Computed values

We ran transition-state theory on r²SCAN+rVV10 (no better than guessing on published processes) on the initial uptake of tricarbonyl(trimethylenemethane)ruthenium after the inhibitor aniline (100 Pa; a full layer wherever it stays) on bare W(110) versus amorphous SiO2 with 4.1 OH per nm² (precursor at 10 Pa) (remark: this method missed its lab check on sticking probabilities; first steps on ideal surfaces, not a film's selectivity; one patch of a glass that a learned potential made; the limits are for a further step that takes 1 s or no time; the reference surface relaxed to a lower form; the slab has a lower form; this approach missed its lab check on selectivity; uptake on W(110) may be too high) and found that its minimum log10 ratio of the uptake rate on W(110) to that on SiO2 at 250 °C is 7.3, its minimum log10 ratio of the uptake rate on W(110) to that on SiO2 at 350 °C is 7.0, its upper limit of the common logarithm of the uptake rate on W(110) divided by that on SiO2, 250 °C is 8.8 and its upper limit of the common logarithm of the uptake rate on W(110) divided by that on SiO2, 350 °C is 10.3.